{"compound": "tetragonal Zn₃P₂", "measured": "formation enthalpy -165.3 kJ/mol (298 K)", "method": "MACE-MPA-0 (machine-learned potential)", "formation energy [eV per atom]": -0.20}